DFT results

| formula | symmetry | theory | result | lab value |
|---|---|---|---|---|
| BaGe2 | P6/mmm | r²SCAN | crystal density 5.516 g/cc; mean nearest-neighbour distance 2.913 angstrom; lattice constant a 4.487 angstrom; lattice parameter c 4.879 angstrom; average Ge-site bond length (3 nearest neighbors) 2.590 angstrom | BaGe2 (orthorhombic BaSi2 type, Pnma): density = 5.14 g/cm³ |
| C2ClFLa2P4 | Pm, #6 | HSE06 | crystal density 3.634 g/cc; mean nearest-neighbour distance 2.002 angstrom; lattice constant a 6.551 angstrom; unit-cell edge length b 4.622 angstrom; lattice parameter c 7.423 angstrom; β (conventional cell) 102.5 ° | - |